First-principles data

Q: What does r2SCAN+rVV10 give for Li2HfBr6 [P-31m]?
A: The energy above the hull (EAH) is 0.0 meV/atom, the crystal binding energy relative to isolated atoms is 3.76 eV per atom, the density is 4.69 g/cm^3 and the DFT+SOC formation energy is -1.670 eV per atom.

Q: What does r2SCAN give for Zr₅Ru₆Ga [Immm, No. 71]?
A: The number of electrons in occupied 4p states per Ga atom is 2.2 and the band center ε_4p − E_F of occupied Ga states is -3.34 eV.

Q: What does r2SCAN shifted to the HSE06 gap give for Ba₂ZnReO₆ [Fm3̄m, No. 225]?
A: The refractive index n (λ → ∞) is 3.18, the electronic part of the relative permittivity (ε_el) is 10.1, the 589 nm refractive index is 0.02, the lowest photon energy with direct absorption coefficient α_dir ≥ 1 μm⁻¹ is 1.39 eV, the calculated E_onset − E_g is 0.03 eV and the lowest photon energy with direct absorption coefficient α_dir ≥ 10 μm⁻¹ is 1.39 eV.

Q: What does r2SCAN+rVV10 give for V2Se3 [C2/m]?
A: The in-plane electron mass is 1.3 m0, the DOS effective mass m_d* of the conduction band is 2.8 m0, the CB effective density of states at 300 K is 1.2e+20 cm^-3, the energy separation to the next conduction band of the same spin is 0.10 eV, the hole mass is 2.9 m0 and the effective mass of holes within the layers is 2.6 m0.

Q: What does r2SCAN give for B2 AuZn?
A: The R(450 nm) is 66 %, the R(550 nm) is 65 %, the R(633 nm) is 68 % and the R(650 nm) is 73 %.

Task: estimate the r2SCAN+U result for CoCrF₆ [P1̄, No. 2].
Answer: CBM effective mass 11.00 m0

Task: estimate the r2SCAN result for BaCu₂Al₅ [Immm, No. 71].
Answer: Ba-site V_zz 7.57 ×10²¹ V/m², η of the EFG at Ba 0.32, size of the Ba NMR quadrupolar coupling C_Q 43.2 MHz, Ba NQR frequency ν_NQR (highest line) 22.0 MHz, Cu-site V_zz 0.63 ×10²¹ V/m² and η of the EFG at Cu 0.82

Q: What does r2SCAN give for HfGeTe [P4/nmm, No. 129]?
A: The unscreened Drude ħω_p is 3.67 eV, the unscreened plasma energy (minimum over polarisation directions) is 1.00 eV, the lowest plasmon energy is 18.16 eV, the α_s (opaque sample) is 58 %, the T_vis of a 10 nm film is 41 % and the energy width ΔE of the hyperbolic window is 0.64 eV.

Task: estimate the r2SCAN+U result for NbV3(PO4)6 [P1].
Answer: DOS effective mass m_d* of the conduction band 9.3 m0, CB effective density of states at 300 K 7.2e+20 cm^-3, energy separation to the next conduction band of the same spin 0.02 eV, spin splitting between the conduction band edges 0.22 eV, hole mass 24 m0 and density of states effective mass of holes 8.4 m0

Q: What does r2SCAN+rVV10 give for C₂H₆N₂O [P2₁/c, No. 14]?
A: The number of electrons in occupied 2p states per C atom is 2.4, the occupied C 2p band center relative to the valence band maximum is -5.22 eV, the number of electrons in occupied 1s states per H atom is 0.6, the occupied H 1s band center relative to the valence band maximum is -5.80 eV, the number of electrons in occupied 2p states per O atom is 4.8 and the occupied O 2p band center relative to the valence band maximum is -2.65 eV.

Q: What does r2SCAN give for RhPtZn6 [Pmm2]?
A: The R(450 nm) is 49 %, the R(550 nm) is 58 %, the R(633 nm) is 63 % and the R(650 nm) is 65 %.

Q: What does r2SCAN give for SrPtSn [P6̄2m, No. 189]?
A: The absorption cross section per unit volume of a small sphere in water from 400 to 700 nm is 19 μm²/μm³ and the absorption cross section per unit volume of a small sphere in water from 700 to 1350 nm is 5.9 μm²/μm³.

Task: estimate the r2SCAN result for V6MnCo [P4/mmm].
Answer: bulk modulus K 161 GPa

Task: estimate the r2SCAN result for Y₃S₂ [R3̄m, No. 166].
Answer: volume scaling exponent of the magnetic moment -0.33 and hydrostatic bulk modulus 76.6 GPa

Task: estimate the r2SCAN+rVV10 result for Ge₂VSe₄ [R3̄m, No. 166].
Answer: band center ε_4p − E_F of occupied Se states -3.19 eV

Task: estimate the r2SCAN result for CrMnGa [I4mm, No. 107].
Answer: ρλ along the worst axis 29.7 ×10⁻¹⁶ Ω m²